We ran r2SCAN-L on intermetallic Ca₂PtAu (Amm2) and found that its density of states within about 0.4 eV of the Fermi energy is 0.379 states/eV per atom. We ran r2SCAN on intermetallic TiTaFeCo(110) (F4̄3m) (8.4 Å thick film) (remark: doubtful) and found that its work function φ is 4.36 eV. When substitutional Pb on the Cu site in BaLaCuS₃ (barium lanthanum copper sulfide) (Pnma) (substituted fraction x = 1/8) is calculated with PBEsol, the ΔE_sub is 2.81 eV. We ran PBEsol+SOC on a thin (110)-oriented layer of intermetallic CrIr₄ (approximately 8 Å thick, {210} in cubic notation) and found that its density of states within about 0.2 eV of the Fermi energy is 1.322 states/eV per atom, its highest spin moment of any atom is 0.913 Bohr magnetons and its largest orbital moment magnitude on any atom is 0.049 Bohr magnetons. We ran HSE06 on a neutral Ti vacancy defect (10-fold site) in Ti₂PtNiSi₂ (titanium platinum nickel silicide) (R3m) (calculated in a cell of 24 atoms) and found that its calculated maximum bandgap in the neighbourhood of the Fermi energy is 0.456 eV and its calculated HOMO-LUMO energy gap ΔE_HL is 0.456 eV. When intermetallic ZrTi₂Mn(110) (P4/mmm) (6.4 Å thick film) is calculated with PBEsol, the surface energy per unit area is 2.07 J/m2. We ran PET-OMat-S (machine-learned potential) on the (0001) surface of NiCu2 (P-3m1) (12.2 Å film) and found that its surface energy per unit area is 1.55 J/m2. When a neutral Mo vacancy defect (site 1 of 2) in intermetallic Mo₂Ru₃Co₃ (P6̄m2) (calculated in a cell of 24 atoms) is calculated with r2SCAN, the average displacement of first-nearest-neighbor atoms away from the defect site is -0.041 angstrom and the largest displacement of a host atom is 0.068 angstrom. When a two-dimensional (2D) nanosheet of PtSn₂S₅Se (Cm) (1L nanosheet) is calculated with MS-B86bl (remark: doubtful), the electron affinity (EA) is 4.47 eV. When the (110) surface of MoCo2Al (Fm-3m) (10.3 Å film) is calculated with PBEsol, the surface energy per unit area is 2.21 J/m2. When CuCd₂P₂O₈(001) (P1̄) (6.5 Å thick film) is calculated with HISS, the calculated band gap is 4.95 eV. When Pt substituting for Fe (site 1 of 4) in Fe13Ge3 (Pm-3m) (1 in 26) is calculated with WC, the density of states within about 0.4 eV of the Fermi energy is 0.989 states/eV per atom, the spin polarization ratio near the Fermi energy is -0.21 %, the total spin magnetic moment of the cell is 45.79 Bohr magnetons and the highest spin moment of any atom is 2.373 Bohr magnetons.